Calculated properties

CdHg5Se2Te4 in C2 by optB88-vdW (remark: doubtful: it includes the strain energy of another functional's geometry) => energy of mixing from Hg3SeTe2 and Cd3SeTe2 in the I-4m2 structure -1.472 meV/atom